We ran AMSET without the carriers' screening of phonons (r2SCAN's bands fitted to HSE06's, with spin-orbit coupling) on chalcopyrite AgGaS2 and found that its AMSET thermopower at n = 10¹⁹ cm⁻³ and T = 900 K is -235 uV/K and its electron POP scattering rate at 900 K (undoped crystal) is 121.5 per ps. When Ag2ZnSiTe4 (I-4) is calculated with AMSET without the carriers' screening of phonons (r2SCAN's bands fitted to HSE06's, with spin-orbit coupling), the AMSET thermopower at n = 10¹⁹ cm⁻³ and T = 900 K is -376 uV/K and the electron POP scattering rate at 900 K (undoped crystal) is 89.6 per ps. When CuCd2GaTe4 (I-42m) is calculated with AMSET without the carriers' screening of phonons (r2SCAN's bands fitted to HSE06's, with spin-orbit coupling), the AMSET thermopower at n = 10¹⁹ cm⁻³ and T = 900 K is -244 uV/K, the electron POP scattering rate at 900 K (undoped crystal) is 68.3 per ps and the ratio of POP to total scattering rate for electrons in the pristine crystal at T = 900 K is 88 %. When AlSb (temperature: 900, carriers: electrons, doping: 19) is calculated with AMSET, without screening, in r2SCAN with spin-orbit coupling, the AMSET thermopower at n = 10¹⁹ cm⁻³ and T = 900 K is -481 uV/K. When ordered Mg0.75Zn0.25S (Pmn21) (temperature: 900, bands: hse06, carriers: electrons, doping: 19) is calculated with AMSET without the carriers' screening of phonons (r2SCAN's bands fitted to HSE06's, with spin-orbit coupling), the AMSET thermopower at n = 10¹⁹ cm⁻³ and T = 900 K is -265 uV/K, the maximum n-type power factor at 900 K (AMSET) is 3.4 μW/(cm K²), the AMSET-calculated best-axis power factor (PF) at 900 K, maximized over electron concentration is 3.6 μW/(cm K²), the best-to-worst-axis S²σ ratio at 900 K from AMSET, at the electron concentration that maximizes the best-axis S²σ is 1.1 and the peak n-type ZT at 900 K with an assumed lattice thermal conductivity is 0.25. We ran AMSET without the carriers' screening of phonons (r2SCAN's bands fitted to HSE06's, with spin-orbit coupling) on tetragonal Cu2S and found that its AMSET thermopower at n = 10¹⁹ cm⁻³ and T = 900 K is -259 uV/K, its electron POP scattering rate at 900 K (undoped crystal) is 47.8 per ps, its ratio of POP to total scattering rate for electrons in the pristine crystal at T = 900 K is 90 % and its electrical conductivity at an electron concentration of 10¹⁹ cm⁻³ and 900 K (AMSET) is 165 S/cm. We ran AMSET without the carriers' screening of phonons (r2SCAN's bands fitted to HSE06's, with spin-orbit coupling) on stannite-type Cu2ZnSiTe4 and found that its AMSET thermopower at n = 10¹⁹ cm⁻³ and T = 900 K is -330 uV/K and its electron POP scattering rate at 900 K (undoped crystal) is 41.3 per ps. We ran AMSET without the carriers' screening of phonons (r2SCAN's bands fitted to HSE06's, with spin-orbit coupling) on ZnInAsTe (R3m) and found that its AMSET thermopower at n = 10¹⁹ cm⁻³ and T = 900 K is -133 uV/K, its electron POP scattering rate at 900 K (undoped crystal) is 39.2 per ps and its ratio of POP to total scattering rate for electrons in the pristine crystal at T = 900 K is 92 %. When ordered Mg0.5Cd0.5Se (Pna21) (temperature: 900, bands: hse06, carriers: electrons, doping: 19) is calculated with AMSET without the carriers' screening of phonons (r2SCAN's bands fitted to HSE06's, with spin-orbit coupling), the AMSET thermopower at n = 10¹⁹ cm⁻³ and T = 900 K is -229 uV/K, the maximum n-type power factor at 900 K (AMSET) is 3.7 μW/(cm K²), the AMSET-calculated best-axis power factor (PF) at 900 K, maximized over electron concentration is 4.0 μW/(cm K²), the best-to-worst-axis S²σ ratio at 900 K from AMSET, at the electron concentration that maximizes the best-axis S²σ is 1.1 and the peak n-type ZT at 900 K with an assumed lattice thermal conductivity is 0.27. When rhombohedral Lu6MoO12 (temperature: 900, bands: hse06, carriers: electrons, doping: 19) is calculated with AMSET without the carriers' screening of phonons (r2SCAN's bands fitted to HSE06's, with spin-orbit coupling), the AMSET thermopower at n = 10¹⁹ cm⁻³ and T = 900 K is -615 uV/K, the maximum n-type power factor at 900 K (AMSET) is 0.3 μW/(cm K²), the AMSET-calculated best-axis power factor (PF) at 900 K, maximized over electron concentration is 0.5 μW/(cm K²), the best-to-worst-axis S²σ ratio at 900 K from AMSET, at the electron concentration that maximizes the best-axis S²σ is 1.9 and the peak n-type ZT at 900 K with an assumed lattice thermal conductivity is 0.03. We ran AMSET without the carriers' screening of phonons (r2SCAN's bands fitted to HSE06's, with spin-orbit coupling) on Ag2CdSiTe4 (I-42m) and found that its AMSET thermopower at n = 10¹⁹ cm⁻³ and T = 900 K is -220 uV/K, its electron POP scattering rate at 900 K (undoped crystal) is 67.6 per ps and its ratio of POP to total scattering rate for electrons in the pristine crystal at T = 900 K is 89 %. We ran AMSET without the carriers' screening of phonons (r2SCAN's bands fitted to HSE06's, with spin-orbit coupling) on ordered Mg0.5Hg0.5Se0.5S0.5 (P3m1) (temperature: 900, bands: hse06, carriers: electrons, doping: 19) and found that its AMSET thermopower at n = 10¹⁹ cm⁻³ and T = 900 K is -208 uV/K, its maximum n-type power factor at 900 K (AMSET) is 3.3 μW/(cm K²), its AMSET-calculated best-axis power factor (PF) at 900 K, maximized over electron concentration is 3.5 μW/(cm K²), its best-to-worst-axis S²σ ratio at 900 K from AMSET, at the electron concentration that maximizes the best-axis S²σ is 1.2 and its peak n-type ZT at 900 K with an assumed lattice thermal conductivity is 0.24. We ran AMSET without the carriers' screening of phonons (r2SCAN's bands fitted to HSE06's, with spin-orbit coupling) on Na3InO3 (P21/c) (temperature: 900, bands: hse06, carriers: electrons, doping: 19) and found that its AMSET thermopower at n = 10¹⁹ cm⁻³ and T = 900 K is -311 uV/K, its maximum n-type power factor at 900 K (AMSET) is 2.1 μW/(cm K²), its AMSET-calculated best-axis power factor (PF) at 900 K, maximized over electron concentration is 2.2 μW/(cm K²), its best-to-worst-axis S²σ ratio at 900 K from AMSET, at the electron concentration that maximizes the best-axis S²σ is 1.1 and its peak n-type ZT at 900 K with an assumed lattice thermal conductivity is 0.17. We ran AMSET without the carriers' screening of phonons (r2SCAN's bands fitted to HSE06's, with spin-orbit coupling) on CdZnTe2 (I-42d) and found that its AMSET thermopower at n = 10¹⁹ cm⁻³ and T = 900 K is -178 uV/K, its electron POP scattering rate at 900 K (undoped crystal) is 81.5 per ps, its ratio of POP to total scattering rate for electrons in the pristine crystal at T = 900 K is 91 % and its electrical conductivity at an electron concentration of 10¹⁹ cm⁻³ and 900 K (AMSET) is 170 S/cm. We ran AMSET without the carriers' screening of phonons (r2SCAN's bands fitted to HSE06's, without spin-orbit coupling) on CaBi2Se4 (R-3m) (temperature: 900, bands: hse06, carriers: electrons, doping: 19) and found that its AMSET thermopower at n = 10¹⁹ cm⁻³ and T = 900 K is -277 uV/K, its maximum n-type power factor at 900 K (AMSET) is 3.9 μW/(cm K²), its AMSET-calculated best-axis power factor (PF) at 900 K, maximized over electron concentration is 5.7 μW/(cm K²), its best-to-worst-axis S²σ ratio at 900 K from AMSET, at the electron concentration that maximizes the best-axis S²σ is 17.7 and its peak n-type ZT at 900 K with an assumed lattice thermal conductivity is 0.30. When Mg5CdO6 (P-3m1) (temperature: 900, bands: hse06, carriers: electrons, doping: 19) is calculated with AMSET without the carriers' screening of phonons (r2SCAN's bands fitted to HSE06's, with spin-orbit coupling), the AMSET thermopower at n = 10¹⁹ cm⁻³ and T = 900 K is -335 uV/K, the maximum n-type power factor at 900 K (AMSET) is 1.2 μW/(cm K²), the AMSET-calculated best-axis power factor (PF) at 900 K, maximized over electron concentration is 1.8 μW/(cm K²), the best-to-worst-axis S²σ ratio at 900 K from AMSET, at the electron concentration that maximizes the best-axis S²σ is 248.7 and the peak n-type ZT at 900 K with an assumed lattice thermal conductivity is 0.10.